Computed values

HfC on BP(110) by r²SCAN => interface energy 1.15 J/m²
zirconium carbide in contact with zinc telluride (001) by r²SCAN => interface energy 0.319 J/m²
scandium monosilicide in contact with In₂AsP(001) by r²SCAN => interface energy -0.939 J/m²
cobalt monosilicide in contact with gallium antimonide (110) by r²SCAN => interface energy 1.67 J/m²
dinickel silicide in contact with beryllium telluride (110) by r²SCAN => interface energy 1.71 J/m²
rhodium silicide in contact with Ga₂AsSb(001) by r²SCAN => interface energy 0.938 J/m²
Er₃Si₅ in contact with AlGaSb₂(001) by r²SCAN => interface energy 0.363 J/m²
rhenium in contact with Cd₂SeTe(001) by r²SCAN => interface energy 1.49 J/m²
erbium arsenide in contact with germanium(111) by r²SCAN => interface energy 0.280 J/m²
copper in contact with zinc telluride (110) by r²SCAN => interface energy 1.07 J/m²
beryllium in contact with silicon(111) by r²SCAN => interface energy 1.28 J/m²
tungsten in contact with beryllium telluride (110) by r²SCAN => interface energy 2.22 J/m²
C₄₉-TiSi₂ in contact with gallium phosphide (001) by r²SCAN => interface energy 0.274 J/m²
pentatitanium trisilicide in contact with InGaAs₂(001) by r²SCAN => interface energy 0.492 J/m²
tungsten disilicide in contact with indium arsenide (001) by r²SCAN => interface energy 2.16 J/m²
ruthenium in contact with beryllium telluride (001) by r²SCAN => interface energy 1.72 J/m²
rhenium in contact with InGaAs₂(001) by r²SCAN => interface energy 1.40 J/m²
CoGa on In2AsP(110) by r²SCAN => interface energy 0.901 J/m²
GdSi on SiGe(001) by r²SCAN => interface energy 0.686 J/m²
iridium in contact with gallium phosphide (001) by r²SCAN => interface energy 0.838 J/m²
Sr on GaP(110) by r²SCAN => interface energy -1.52 J/m²
zirconium disilicide in contact with indium arsenide (001) by r²SCAN => interface energy 0.0704 J/m²
LaSi on Ge(110) by r²SCAN => interface energy -0.886 J/m²
copper in contact with beryllium telluride (110) by r²SCAN => interface energy 1.17 J/m²
gadolinium in contact with AlGaAs₂(001) by r²SCAN => interface energy -2.83 J/m²
NiGa in contact with indium arsenide (110) by r²SCAN => interface energy 0.932 J/m²
Zr₅Si₃ in contact with cadmium sulfide (10-10) by r²SCAN => interface energy -0.396 J/m²
erbium in contact with In₂AsP(001) by r²SCAN => interface energy -2.70 J/m²
bismuth in contact with silicon(111) by r²SCAN => interface energy 0.483 J/m²
platinum silicide in contact with zinc sulfide (001) by r²SCAN => interface energy 1.03 J/m²
hafnium in contact with germanium(110) by r²SCAN => interface energy -0.953 J/m²
gold in contact with Ga₂AsSb(001) by r²SCAN => interface energy 0.310 J/m²